Simulation summary

Formula, Space group, System, Theory, Remark, Result
CaZnO2, Pna21, at 300 K, r²SCAN, -, lattice thermal conductivity 6.6 W/(m K); isotopically pure lattice thermal conductivity 6.7 W/(m K); lattice thermal conductivity in 100 nm grains 5.0 W/(m K); lattice thermal diffusivity 2.7 mm²/s; isochoric heat capacity 2.40 MJ/(m³ K); heat capacity weighted anharmonic linewidth percent of frequency 2.7
La2SiO4(CO3), P-1, at 300 K, r²SCAN, -, lattice thermal conductivity 2.3 W/(m K); isotopically pure lattice thermal conductivity 2.3 W/(m K); lattice thermal conductivity in 100 nm grains 1.9 W/(m K); lattice thermal diffusivity 1.1 mm²/s; isochoric heat capacity 2.19 MJ/(m³ K); heat capacity weighted anharmonic linewidth percent of frequency 2.4
VP2O7, Fdd2, at a temperature of 600 K, r²SCAN+U, -, lattice thermal conductivity 1.8 W/(m K); isotopically pure lattice thermal conductivity 1.8 W/(m K); lattice thermal conductivity in 100 nm grains 1.7 W/(m K); lattice thermal diffusivity 0.68 mm²/s; isochoric heat capacity 2.72 MJ/(m³ K); heat capacity weighted anharmonic linewidth percent of frequency 5.4
Ba2ScHO3, I4mm, at a temperature of 600 K, r²SCAN, -, lattice thermal conductivity (a) 3.1 W/(m K); lattice thermal conductivity (b) 3.1 W/(m K); lattice thermal conductivity (c) 1.7 W/(m K)
AuScO2, R-3m, at a temperature of 300 K, r²SCAN, -, lattice thermal conductivity (a) 15 W/(m K); lattice thermal conductivity (b) 15 W/(m K); lattice thermal conductivity (c) 22 W/(m K)
LaGa3(BO3)4, R32, at a temperature of 600 K, r²SCAN, -, lattice thermal conductivity (a) 2.8 W/(m K); lattice thermal conductivity (b) 2.8 W/(m K); lattice thermal conductivity (c) 2.6 W/(m K)
Y3BiO3, C2/m, at a temperature of 300 K, r²SCAN, -, lattice thermal conductivity 2.0 W/(m K); isotopically pure lattice thermal conductivity 2.0 W/(m K); lattice thermal conductivity in 100 nm grains 1.5 W/(m K); lattice thermal diffusivity 1.1 mm²/s; isochoric heat capacity 1.91 MJ/(m³ K); heat capacity weighted anharmonic linewidth percent of frequency 4.2
pyrochlore gadolinium stannate, -, at a temperature of 600 K, r²SCAN, -, lattice thermal conductivity 2.4 W/(m K); isotopically pure lattice thermal conductivity 2.4 W/(m K); lattice thermal conductivity in 100 nm grains 1.9 W/(m K); lattice thermal diffusivity 0.80 mm²/s; isochoric heat capacity 2.96 MJ/(m³ K); heat capacity weighted anharmonic linewidth percent of frequency 6.6
FeAl2Se3S, P1, at a temperature of 300 K, r²SCAN, -, lattice thermal conductivity (a) 6.4 W/(m K); lattice thermal conductivity (b) 6.7 W/(m K); lattice thermal conductivity (c) 7.6 W/(m K)
Mn2ZrS4, P4122, at 300 K, r²SCAN, -, lattice thermal conductivity (a) 2.9 W/(m K); lattice thermal conductivity (b) 2.9 W/(m K); lattice thermal conductivity (c) 3.1 W/(m K)
Y2SnTe4, C2/m, at a temperature of 300 K, r²SCAN+rVV10, -, lattice thermal conductivity (a) 0.95 W/(m K); lattice thermal conductivity (b) 1.5 W/(m K); lattice thermal conductivity (c) 0.99 W/(m K)
La2MnZnAs2O2, P-4m2, at 600 K, r²SCAN, -, lattice thermal conductivity (a) 4.6 W/(m K); lattice thermal conductivity (b) 4.6 W/(m K); lattice thermal conductivity (c) 2.0 W/(m K)
wurtzite-stannite Cu2MnSiSe4, -, at a temperature of 300 K, r²SCAN, -, lattice thermal conductivity (a) 3.3 W/(m K); lattice thermal conductivity (b) 2.9 W/(m K); lattice thermal conductivity (c) 3.6 W/(m K)
CaCrF4, I4/mcm, at a temperature of 300 K, r²SCAN+U, -, lattice thermal conductivity 4.9 W/(m K); isotopically pure lattice thermal conductivity 4.9 W/(m K); lattice thermal conductivity in 100 nm grains 3.6 W/(m K); lattice thermal diffusivity 1.8 mm²/s; isochoric heat capacity 2.74 MJ/(m³ K); heat capacity weighted anharmonic linewidth percent of frequency 2.8
MgS (magnesium sulfide), R3m, at a temperature of 300 K, r²SCAN, -, lattice thermal conductivity 30 W/(m K); isotopically pure lattice thermal conductivity 31 W/(m K); lattice thermal conductivity in 100 nm grains 16 W/(m K); lattice thermal diffusivity 18 mm²/s; isochoric heat capacity 1.60 MJ/(m³ K); heat capacity weighted anharmonic linewidth percent of frequency 0.65
Mg2MnTaO6, P1, at a temperature of 300 K, r²SCAN+U, -, lattice thermal conductivity (a) 7.5 W/(m K); lattice thermal conductivity (b) 7.2 W/(m K); lattice thermal conductivity (c) 8.3 W/(m K)
β-germanium nitride, -, at a temperature of 300 K, r²SCAN, -, lattice thermal conductivity 61 W/(m K); isotopically pure lattice thermal conductivity 71 W/(m K); lattice thermal conductivity in 100 nm grains 29 W/(m K); lattice thermal diffusivity 28 mm²/s; isochoric heat capacity 2.21 MJ/(m³ K); heat capacity weighted anharmonic linewidth percent of frequency 0.22
β-sodium manganese dioxide, -, at a temperature of 300 K, r²SCAN+U, -, lattice thermal conductivity (a) 24 W/(m K); lattice thermal conductivity (b) 6.5 W/(m K); lattice thermal conductivity (c) 6.2 W/(m K)
Li2SrSnS4, I-42m, at a temperature of 600 K, r²SCAN, -, lattice thermal conductivity (a) 1.4 W/(m K); lattice thermal conductivity (b) 1.4 W/(m K); lattice thermal conductivity (c) 0.98 W/(m K)
Zr5Sb3S, P63/mcm, at a temperature of 300 K, r²SCAN, "metallic, and in good metals electrons carry most of the heat; the lattice part leaves out scattering by electrons, so may be too high", lattice thermal conductivity 3.6 W/(m K); isotopically pure lattice thermal conductivity 3.8 W/(m K); lattice thermal conductivity in 100 nm grains 2.9 W/(m K); lattice thermal diffusivity 1.9 mm²/s; isochoric heat capacity 1.87 MJ/(m³ K); heat capacity weighted anharmonic linewidth percent of frequency 1.2
CsNdTe2, R-3m, at a temperature of 300 K, r²SCAN+rVV10, -, lattice thermal conductivity (a) 2.1 W/(m K); lattice thermal conductivity (b) 2.1 W/(m K); lattice thermal conductivity (c) 1.8 W/(m K)
InSeS, P21/c, at a temperature of 600 K, r²SCAN+rVV10, -, lattice thermal conductivity (a) 1.2 W/(m K); lattice thermal conductivity (b) 0.78 W/(m K); lattice thermal conductivity (c) 1.2 W/(m K)
Ta2O5, Cmcm, at 600 K, r²SCAN, -, lattice thermal conductivity 3.4 W/(m K); isotopically pure lattice thermal conductivity 3.5 W/(m K); lattice thermal conductivity in 100 nm grains 2.8 W/(m K); lattice thermal diffusivity 1.3 mm²/s; isochoric heat capacity 2.69 MJ/(m³ K); heat capacity weighted anharmonic linewidth percent of frequency 5.9
LiUNbO6, P21/c, at 300 K, r²SCAN, -, lattice thermal conductivity (a) 2.0 W/(m K); lattice thermal conductivity (b) 3.9 W/(m K); lattice thermal conductivity (c) 4.2 W/(m K)